First-principles data

Formula & Symmetry & Case & Functional & Result \\
\hline
W$_3$VCrN$_5$ (tungsten vanadium chromium nitride) & R3m & using the Nb$_3$VCrN$_5$ cell parameters & DFT-r2SCAN & mean nearest-neighbor separation 2.054 angstrom; average distance from the W site to its 6 nearest neighbors 2.199 angstrom \\
Pb2TiBiSe6 & R-3 & -3% biaxial strain in the (0001) plane, other dimensions held & DFT-r2SCAN & mean nearest-neighbor separation 2.647 angstrom; minimum first-shell distance around Ti 2.533 angstrom; maximum distance from Ti to its first-shell neighbors 2.533 angstrom \\
Ti4CdSiC2 & P-6m2 & on the lattice of Ti4InSiC2 & DFT-r2SCAN & mean nearest-neighbor separation 2.298 angstrom; average distance from the Cd site to its 12 nearest neighbors 3.060 angstrom \\
TaMn2P2 & I4/mmm & on the lattice of ZrMn2P2 & DFT-PBEsol & mean nearest-neighbor separation 2.339 angstrom; average distance from the Ta site to its 16 nearest neighbors 2.924 angstrom \\
KYNb2O6 & I-42m & on the lattice of KLaNb2O6 & DFT-r2SCAN & mean nearest-neighbor separation 2.144 angstrom; average distance from the Y site to its 12 nearest neighbors 2.848 angstrom \\
In$_6$S$_4$Se$_2$Te$_3$ & Cm & using the Sb$_6$S$_4$Se$_2$Te$_3$ cell parameters & rev-vdW-DF2 & mean nearest-neighbor separation 2.655 angstrom; average distance from the In site to its 6 nearest neighbors 2.885 angstrom \\
Sc$_2$MgSe$_2$Te$_2$ & C2 & using the MgAl$_2$Se$_2$Te$_2$ cell parameters & DFT-HSE06 & mean nearest-neighbor separation 2.591 angstrom; average distance from the Sc site to its 4 nearest neighbors 2.636 angstrom \\
Ba$_3$CdO$_4$ (barium cadmium oxide) & Amm2 & using the Ba$_3$PbO$_4$ cell parameters & DFT-HSE06 & mean nearest-neighbor separation 2.489 angstrom; average distance from the Cd site to its 2 nearest neighbors 2.154 angstrom \\